{"formula": "Cs3InS3", "sg": "#12", "case": "(1 1 0) surface", "xc": "r²SCAN+rVV10", "γ_surf [J/m^2]": 0.3}
{"formula": "Ac3SbP2", "sg": "#71", "case": "(0 0 1) surface", "xc": "r²SCAN+rVV10", "γ_surf [J/m^2]": 0.7}